DFT results

GaSi₂Se in P3̄m1, no. 164 was studied in HSE06 hybrid DFT, where its theoretical band gap equals 1.5 eV.
ZrSnO₄ in P2/c, no. 13 was studied in DD-r2SCANH with spin-orbit coupling, where its theoretical band gap equals 6.2 eV.
Within HSE06 hybrid DFT, Cs₃(P₂O₂F₁₀)(PF₆) in P1̄, no. 2 is found to have a theoretical band gap of 6.6 eV.
Within DD-r2SCANH with spin-orbit coupling, ZnAl₂SnN₄ in P4̄2m, no. 111 is found to have a theoretical band gap of 3.3 eV.
K3Na2AlGe2S8 in P-1 was studied in r2SCAN meta-GGA, where its theoretical band gap equals 3.1 eV.
Within HSE06 hybrid DFT, Na2ZnSn4Ge in I-42d is found to have a theoretical band gap of 0.8 eV.
Within HSE06 hybrid DFT, Pt₂TiO₆ in P4₂/mnm, no. 136 is found to have a theoretical band gap of 2.1 eV.
Ni6VO8 in Fm-3m was studied in r2SCAN+U, where its theoretical band gap equals 1.1 eV.